- α-quartz GeO2 (P3121, no. 152), Hf on the Ge site complexed with Hf on the Ge site, charge +1, spin 1/2, about C1 symmetry, nucleus: Ge with 4 O at 1.72 to 1.75 Å, 3.68 Å from the atom with the most spin: r2SCAN on HSE06 geometries (remark: a lower, rearranged state exists; the sign means little, as η is near 1) CQ(⁷³Ge) 17.0 MHz